DFT results

When the reaction [C2H2N3]H* + HfCl4 → [C2H2N3]HfCl3* + HCl at a full inhibitor layer of 1,2,4-triazole (bound by triazole → C2H3N3*; 3.8 per nm²) on bare Ru(0001) slab (at a gas pressure of 10 Pa, in a 1.57 nm² simulation cell) is calculated with transition-state theory on optB88-vdW//r2SCAN+rVV10 (remark: not checked against measurements; from a constrained structure, not a true saddle; the true top may be higher; with estimated vibrations), the Arrhenius activation energy of the reaction from the adsorbed state at 250 °C is 1.64 eV, the log10[k(250 °C)/s⁻¹] for the adsorbed precursor state reacting is -2.7 and the log10 of the reactive sticking probability at 250 °C is 0.0.
When the reaction N-H* + Hf(NMe2)4 → N-Hf(NMe2)3* + HNMe2 (Hf(NMe2)4 = tetrakis(dimethylamido)hafnium) at a full inhibitor layer of acetylacetone (enol) (bound by Hacac + NH2* → C5H7O2* + NH3; 3.4 per nm²), less one molecule per cell, on a-Si3N4 with an areal density of 4.3 per nm² for NH2 and 4.3 per nm² for NH (at a gas pressure of 10 Pa, in a 1.16 nm² simulation cell) is calculated with transition-state theory on ωB97M-V//r2SCAN+rVV10 (remark: not checked against measurements; its edge-sharing tetrahedra may be unusually reactive; one patch of a glass that a learned potential made; the slab has a lower form; with estimated vibrations), the Arrhenius activation energy of the reaction from the adsorbed state at 250 °C is 2.14 eV, the log10[k(250 °C)/s⁻¹] for the adsorbed precursor state reacting is -7.5, the base-10 logarithm of the reverse rate coefficient in s⁻¹ at 250 °C is 7.8 and the log10 of the reactive sticking probability at 250 °C is -21.0.